Simulation summary

With SevenNet-0 (machine-learned potential), we obtain for InZn2Pt (I-4m2, No. 119) an elastic stiffness constant C11 of 113.6 GPa, an elastic stiffness constant C12 of 102.5 GPa, an elastic stiffness constant C13 of 111.9 GPa, an elastic stiffness constant C33 of 186.8 GPa and an elastic stiffness constant C44 of 15.42 GPa.
Calculations on WTl2O4 (I-42m, No. 121) with MACE-MPA-0 (machine-learned potential) yield an elastic stiffness constant C11 of 30.70 GPa, an elastic stiffness constant C12 of 31.34 GPa, an elastic stiffness constant C13 of 20.35 GPa, an elastic stiffness constant C33 of 17.62 GPa and an elastic stiffness constant C44 of 0.12 GPa.
Calculations on RhV (Pm-3m, No. 221) with LDA (remark: doubtful: the cell is unstable against strain in DFT) yield an elastic stiffness constant C11 of 123.2 GPa, an elastic stiffness constant C12 of 307.2 GPa and an elastic stiffness constant C44 of 97.02 GPa.
With PET-OMat-S (machine-learned potential), we obtain for TaSi4C4Sn (P3m1, No. 156) an elastic stiffness constant C11 of 261.2 GPa, an elastic stiffness constant C12 of 119.2 GPa, an elastic stiffness constant C13 of 73.71 GPa, an elastic stiffness constant C33 of 409.1 GPa and an elastic stiffness constant C44 of -188.5 GPa.
With MACE-MPA-0 (machine-learned potential), we obtain for AuBa4LiC2O10 (I-42m, No. 121) an elastic stiffness constant C11 of 115.8 GPa, an elastic stiffness constant C12 of 38.32 GPa, an elastic stiffness constant C13 of 38.13 GPa, an elastic stiffness constant C33 of 93.37 GPa and an elastic stiffness constant C44 of -0.19 GPa.
With N12, we obtain for CuTa2 (I4/mmm, No. 139) (remark: doubtful: the cell is unstable against strain in DFT) an elastic stiffness constant C11 of 303.1 GPa, an elastic stiffness constant C12 of 153.0 GPa, an elastic stiffness constant C13 of 126.9 GPa, an elastic stiffness constant C33 of 264.3 GPa and an elastic stiffness constant C44 of 92.46 GPa.
With PBEsol, we obtain for IrPtAl2 (Fm-3m) (remark: doubtful: the cell is unstable against strain in DFT) an elastic stiffness constant C11 of 143.8 GPa, an elastic stiffness constant C12 of 258.8 GPa and an elastic stiffness constant C44 of 109.0 GPa.
With PET-MAD-S 1.6 (machine-learned potential), we obtain for PbPo (F-43m, No. 216) (remark: doubtful: the cell is unstable against strain in DFT) an elastic stiffness constant C11 of 24.92 GPa, an elastic stiffness constant C12 of 23.06 GPa and an elastic stiffness constant C44 of -3.49 GPa.
With AM05, we obtain for InKS2 (P3m1, No. 156) (remark: doubtful: the cell is unstable against strain in DFT) an elastic stiffness constant C11 of 67.01 GPa, an elastic stiffness constant C12 of 29.88 GPa, an elastic stiffness constant C13 of 21.79 GPa, an elastic stiffness constant C33 of 92.64 GPa and an elastic stiffness constant C44 of -18.41 GPa.
With SevenNet-0 (machine-learned potential), we obtain for PtHf2H2 (I4/mmm, No. 139) an elastic stiffness constant C11 of 174.6 GPa, an elastic stiffness constant C12 of 150.4 GPa, an elastic stiffness constant C13 of 156.8 GPa, an elastic stiffness constant C33 of 233.8 GPa and an elastic stiffness constant C44 of -15.87 GPa.
With EAM (force field), we obtain for Pd2AuCu3 (P4/mmm) an elastic stiffness constant C11 of 121.8 GPa, an elastic stiffness constant C12 of 145.0 GPa, an elastic stiffness constant C13 of 130.2 GPa, an elastic stiffness constant C33 of 165.2 GPa and an elastic stiffness constant C44 of 69.06 GPa.
Calculations on In2NiZr3 (P-3m1, No. 164) with PBEsol (remark: doubtful: the cell is unstable against strain in DFT) yield an elastic stiffness constant C11 of 134.9 GPa, an elastic stiffness constant C12 of 126.9 GPa, an elastic stiffness constant C13 of 90.40 GPa, an elastic stiffness constant C33 of 164.4 GPa and an elastic stiffness constant C44 of 7.03 GPa.
Calculations on GaNiCo2 (F-43m, No. 216) with PET-OMat-S (machine-learned potential) (remark: doubtful: the cell is unstable against strain in DFT) yield an elastic stiffness constant C11 of 152.5 GPa, an elastic stiffness constant C12 of 184.0 GPa and an elastic stiffness constant C44 of 109.3 GPa.
Calculations on AgZnCl3 (P-31m, No. 162) with SevenNet-0 (machine-learned potential) yield an elastic stiffness constant C11 of 50.09 GPa, an elastic stiffness constant C12 of 33.71 GPa, an elastic stiffness constant C13 of 1.90 GPa, an elastic stiffness constant C33 of 4.74 GPa and an elastic stiffness constant C44 of -0.23 GPa.
Calculations on MgK2SiTe4 (I-4, No. 82) with PBEsol (remark: doubtful: the cell is unstable against strain in DFT) yield an elastic stiffness constant C11 of 43.06 GPa, an elastic stiffness constant C12 of 15.59 GPa, an elastic stiffness constant C13 of 12.97 GPa, an elastic stiffness constant C33 of 17.12 GPa and an elastic stiffness constant C44 of 7.23 GPa.
Calculations on KCsAsH (P3m1, No. 156) with BEEF-vdW yield an elastic stiffness constant C11 of 18.01 GPa, an elastic stiffness constant C12 of 9.84 GPa, an elastic stiffness constant C13 of 3.04 GPa, an elastic stiffness constant C33 of 8.98 GPa and an elastic stiffness constant C44 of 1.33 GPa.
With PBEsol, we obtain for ZnNiRhZr (F-43m, No. 216) (remark: doubtful: the cell is unstable against strain in DFT) an elastic stiffness constant C11 of 155.7 GPa, an elastic stiffness constant C12 of 186.1 GPa and an elastic stiffness constant C44 of 65.72 GPa.
Calculations on AlZn2Ag (I-4m2, No. 119) with PET-OMat-S (machine-learned potential) yield an elastic stiffness constant C11 of 111.8 GPa, an elastic stiffness constant C12 of 59.18 GPa, an elastic stiffness constant C13 of 58.83 GPa, an elastic stiffness constant C33 of 108.6 GPa and an elastic stiffness constant C44 of 0.03 GPa.
With PET-OMAD-S (machine-learned potential), we obtain for In4AlN2As3 (R3m) an elastic stiffness constant C11 of 39.74 GPa, an elastic stiffness constant C12 of 107.4 GPa, an elastic stiffness constant C13 of 52.31 GPa, an elastic stiffness constant C33 of 155.1 GPa and an elastic stiffness constant C44 of 21.30 GPa.
Calculations on Sb2O2Se (I4/mmm, No. 139) with BEEF-vdW yield an elastic stiffness constant C11 of 152.8 GPa, an elastic stiffness constant C12 of 74.93 GPa, an elastic stiffness constant C13 of 36.47 GPa, an elastic stiffness constant C33 of 111.1 GPa and an elastic stiffness constant C44 of -381.9 GPa.
Calculations on TlRb2NaI6 (R-3, No. 148) with SevenNet-0 (machine-learned potential) yield an elastic stiffness constant C11 of 14.53 GPa, an elastic stiffness constant C12 of 7.23 GPa, an elastic stiffness constant C13 of 5.37 GPa, an elastic stiffness constant C33 of 15.25 GPa and an elastic stiffness constant C44 of -0.88 GPa.
Calculations on BeCaSe2 (I-42d, No. 122) with PBEsol (remark: doubtful: the cell is unstable against strain in DFT) yield an elastic stiffness constant C11 of 125.3 GPa, an elastic stiffness constant C12 of 51.43 GPa, an elastic stiffness constant C13 of 37.00 GPa, an elastic stiffness constant C33 of 39.55 GPa and an elastic stiffness constant C44 of 21.17 GPa.
With PBEsol, we obtain for MoLi3S3F3 (R3, No. 146) (remark: doubtful: the cell is unstable against strain in DFT) an elastic stiffness constant C11 of 19.77 GPa, an elastic stiffness constant C12 of 81.31 GPa, an elastic stiffness constant C13 of 17.07 GPa, an elastic stiffness constant C33 of 45.55 GPa and an elastic stiffness constant C44 of -0.62 GPa.
With PET-OMat-S (machine-learned potential), we obtain for Sn2SrSb2 (R-3m, No. 166) (remark: doubtful: the cell is unstable against strain in DFT) an elastic stiffness constant C11 of 38.81 GPa, an elastic stiffness constant C12 of 16.82 GPa, an elastic stiffness constant C13 of 9.44 GPa, an elastic stiffness constant C33 of 14.29 GPa and an elastic stiffness constant C44 of -8.74 GPa.